Calculated properties

PBEsol run on HgCd2Sn2Te5 (Imm2), on the lattice of HgPb2Sn2Te5 (remark: without LO-TO splitting) finished: highest-frequency Γ mode without LO–TO splitting = 106 cm⁻¹
PBEsol run on BiAgLi2Cl6 (R3) (remark: without LO-TO splitting) finished: highest-frequency Γ mode without LO–TO splitting = 265 cm⁻¹
GAM run on V3Sb (Pm-3n), lattice fixed to that of V3Ge (remark: without LO-TO splitting) finished: highest-frequency Γ mode without LO–TO splitting = 364 cm⁻¹
PBEsol run on SnRh3 (I4/mmm), (100) in-plane biaxial strain of -2% (remark: without LO-TO splitting) finished: highest-frequency Γ mode without LO–TO splitting = 239 cm⁻¹
PET-MAD-S 1.6+D3(BJ) (machine-learned potential) run on GaIn3Se3S (Cm), external pressure of 2 GPa (remark: without LO-TO splitting) finished: highest-frequency Γ mode without LO–TO splitting = 302 cm⁻¹
PBEsol run on HgP2 (Pna21), under uniaxial strain of -1.5% in the [001] direction (remark: without LO-TO splitting) finished: highest-frequency Γ mode without LO–TO splitting = 460 cm⁻¹
PBEsol run on AlGaIn2O6 (P-6m2), external pressure of 10 GPa (remark: without LO-TO splitting) finished: highest-frequency Γ mode without LO–TO splitting = 773 cm⁻¹
PBEsol run on WHf2N3 (I4/mmm) (remark: without LO-TO splitting) finished: highest-frequency Γ mode without LO–TO splitting = 619 cm⁻¹
r²SCAN run on In2GaP3 (I-4m2) (remark: without LO-TO splitting) finished: highest-frequency Γ mode without LO–TO splitting = 349 cm⁻¹
r²SCAN run on GaCuNa2F6 (C2/m), lattice fixed to that of Ag2CuGaF6 (remark: without LO-TO splitting) finished: highest-frequency Γ mode without LO–TO splitting = 539 cm⁻¹
PBEsol run on CaCdZn2S4 (Amm2), +1.5% uniaxial strain along [100], other dimensions held (remark: without LO-TO splitting) finished: highest-frequency Γ mode without LO–TO splitting = 314 cm⁻¹
PET-OMat-S (machine-learned potential) run on Nb2TiN (P4/nmm) (remark: without LO-TO splitting) finished: highest-frequency Γ mode without LO–TO splitting = 616 cm⁻¹
PBEsol run on kotulskite (PdTe) (P63/mmc), -1.5% uniaxial strain along [0001] (remark: without LO-TO splitting) finished: highest-frequency Γ mode without LO–TO splitting = 201 cm⁻¹
PBEsol run on PbGe2S2Se (Cmc21) (remark: without LO-TO splitting) finished: highest-frequency Γ mode without LO–TO splitting = 258 cm⁻¹
HSE06+D3(BJ) run on NaGaSTe (P-3m1) (remark: without LO-TO splitting) finished: highest-frequency Γ mode without LO–TO splitting = 358 cm⁻¹
PET-OMat-S (machine-learned potential) run on NbO (niobium(II) oxide) (Pm-3m), under uniaxial strain of +1% in the [111] direction (remark: without LO-TO splitting) finished: highest-frequency Γ mode without LO–TO splitting = 493 cm⁻¹
PET-OMat-S (machine-learned potential) run on Ag2Hf (P4/nmm) (remark: without LO-TO splitting) finished: highest-frequency Γ mode without LO–TO splitting = 150 cm⁻¹
PBEsol run on LaAg (Cmcm) (remark: without LO-TO splitting) finished: highest-frequency Γ mode without LO–TO splitting = 125 cm⁻¹
MACE-MPA-0 (machine-learned potential) run on GaInNAs (R3m), (0001) in-plane biaxial strain of -1% (remark: without LO-TO splitting) finished: highest-frequency Γ mode without LO–TO splitting = 465 cm⁻¹
r²SCAN run on Cd3Mg2S5 (R3m) (remark: without LO-TO splitting) finished: highest-frequency Γ mode without LO–TO splitting = 393 cm⁻¹
PBEsol run on NaRbGe2H6 (Pm) (remark: without LO-TO splitting) finished: highest-frequency Γ mode without LO–TO splitting = 1750 cm⁻¹
PET-OMat-S (machine-learned potential) run on CoScSi (P4/nmm), lattice fixed to that of LuCoSi (remark: without LO-TO splitting) finished: highest-frequency Γ mode without LO–TO splitting = 345 cm⁻¹
PBEsol run on Sc3AlN4 (C2/m) (remark: without LO-TO splitting) finished: highest-frequency Γ mode without LO–TO splitting = 666 cm⁻¹
LDA run on Cu3Au-type Pt3Ti (remark: without LO-TO splitting) finished: highest-frequency Γ mode without LO–TO splitting = 181 cm⁻¹